DFT results

* BeAg2GeSe4 (I-42m, tetragonal): PBEsol formation energy -0.3 eV per atom
* Cs3RbN6I2 (P4, tetragonal): PBEsol formation energy -0.7 eV per atom